amorphous InGaZnO4, Ga atom (bonded to 5 O at 1.82 to 2.28 Å), defect-free, quenched sample 2; r2SCAN with semicore states (remark: such values missed their lab check; a learned potential made the glass); quadrupole coupling C_Q of ⁷¹Ga 24.5 MHz